We ran RPBE//rev-vdW-DF2 on the reaction Ru(Me-amd)2(CO)2* → Ru(Me-amd)(CO)2* + Me-amd* on Ru(10-15) precovered with 10.6 B per nm² (1.69 nm² cell, Me-amd: N,N'-dimethylacetamidinate) (remark: the surface itself rearranges; a bond is so stretched that an adsorbate may be little more than its pieces; the search may have missed a lower arrangement of the layer; only an estimate, as no saddle converged) and found that its activation energy from the adsorbed reactant is 0.06 eV.